Calculations on the reaction Ru(Me-amd)2(CO)2* → Ru(CH3NC(CH3)NCH2)(Me-amd)(CO)2* + H* on Ru(0001) precovered with 5.7 CO per nm² (1.59 nm² cell, Me-amd: N,N'-dimethylacetamidinate) with rev-vdW-DF2 (remark: this method missed its lab check on clean surfaces' barriers) yield an intrinsic activation energy of the surface step, from the adsorbed reactant of 0.53 eV and an apparent activation energy relative to the gas-phase reactant of -4.03 eV.
With RPBE//rev-vdW-DF2, we obtain for the surface reaction CH$_3$CH(CH$_3$)OH* → CH$_3$C(CH$_3$)OH* + H* over Ir(111) in the presence of 3.1 adsorbed acac groups per nm² (1.61 nm² cell, acac: acetylacetonate) (remark: the layer has a lower arrangement that the search missed; the layer rearranges into a higher form than its reference, and a lower one may exist; the search may have missed a lower arrangement of the layer; a lower path, on which other bonds change too, may exist; the barrier may be too low, as DFT didn't follow the whole path; the reactant is unbound in this method, so this means little) an intrinsic activation energy of the surface step, from the adsorbed reactant of 1.85 eV.